DFT-r2SCAN predicts that Ac₂CsLiO₄ (Cmcm) has a mean Bader basin volume (Cs) of 34.4 Å³, a mean Bader basin volume (Li) of 3.2 Å³, a mean Bader basin volume (Ac) of 23.1 Å³ and a mean Bader basin volume (O) of 17.9 Å³.

DFT-r2SCAN predicts that CaGa₂Ir₃ (P6/mmm) has a mean Bader basin volume (Ca) of 13.4 Å³, a mean Bader basin volume (Ir) of 21.9 Å³ and a mean Bader basin volume (Ga) of 12.1 Å³.

DFT-r2SCAN gives Fe₂Pd₄Pt₃ (C2/m) a mean Bader basin volume (Fe) of 10.2 Å³, a mean Bader basin volume (Pd) of 14.8 Å³ and a mean Bader basin volume (Pt) of 17.2 Å³.

DFT-r2SCAN gives TcZr₂ (Cmcm) a mean Bader basin volume (Zr) of 17.1 Å³ and a mean Bader basin volume (Tc) of 24.5 Å³.

DFT-r2SCAN predicts that ErTl (Pm3̄m) has a mean Bader basin volume (Er) of 18.9 Å³ and a mean Bader basin volume (Tl) of 33.3 Å³.

DFT-r2SCAN predicts that Ag₅BiPd₆ (Cmmm) has a mean Bader basin volume (Pd) of 16.8 Å³, a mean Bader basin volume (Ag) of 16.0 Å³ and a mean Bader basin volume (Bi) of 18.8 Å³.

DFT-r2SCAN gives YSc3Ni8 (P3m1) a mean Bader basin volume (Y) of 14.1 Å³, a mean Bader basin volume (Sc) of 10.9 Å³ and a mean Bader basin volume (Ni) of 15.0 Å³.

r2SCAN+rVV10 gives Ag₂Se₃TeY₂ (Cm) a mean Bader basin volume (Ag) of 21.7 Å³, a mean Bader basin volume (Y) of 15.3 Å³, a mean Bader basin volume (Te) of 36.2 Å³ and a mean Bader basin volume (Se) of 31.0 Å³.

DFT-r2SCAN gives AlCa₃Sn₂ (Pnma) a mean Bader basin volume (Ca) of 16.6 Å³, a mean Bader basin volume (Al) of 24.2 Å³ and a mean Bader basin volume (Sn) of 52.1 Å³.

DFT-r2SCAN gives O₄RbSbTi (P2₁/m) a mean Bader basin volume (Rb) of 25.8 Å³, a mean Bader basin volume (Ti) of 8.6 Å³, a mean Bader basin volume (Sb) of 24.0 Å³ and a mean Bader basin volume (O) of 17.9 Å³.

r2SCAN+U predicts that CsF₄NbNiO₂ (C2) has a mean Bader basin volume (Cs) of 38.1 Å³, a mean Bader basin volume (Ni) of 8.8 Å³, a mean Bader basin volume (Nb) of 9.0 Å³, a mean Bader basin volume (O) of 15.6 Å³ and a mean Bader basin volume (F) of 14.4 Å³.

DFT-r2SCAN predicts that Mg5Ag4Sn (P4/mmm) has a mean Bader basin volume (Mg) of 6.6 Å³, a mean Bader basin volume (Ag) of 30.5 Å³ and a mean Bader basin volume (Sn) of 36.8 Å³.

DFT-r2SCAN predicts that Ga₉Ge₁₁La₁₂ (Amm2) has a mean Bader basin volume (La) of 23.7 Å³, a mean Bader basin volume (Ga) of 22.7 Å³ and a mean Bader basin volume (Ge) of 25.9 Å³.

DFT-r2SCAN predicts that Ga₄PbS₇ (Pc) has a mean Bader basin volume (Pb) of 30.7 Å³, a mean Bader basin volume (Ga) of 12.4 Å³ and a mean Bader basin volume (S) of 28.9 Å³.

r2SCAN+rVV10 predicts that Rb2NaAmCl6 (C2/m) has a mean Bader basin volume (Rb) of 29.7 Å³, a mean Bader basin volume (Na) of 8.7 Å³, a mean Bader basin volume (Am) of 19.4 Å³ and a mean Bader basin volume (Cl) of 35.1 Å³.

DFT-r2SCAN predicts that Co₃Sn₂Y (P6/mmm) has a mean Bader basin volume (Y) of 16.5 Å³, a mean Bader basin volume (Co) of 16.3 Å³ and a mean Bader basin volume (Sn) of 19.8 Å³.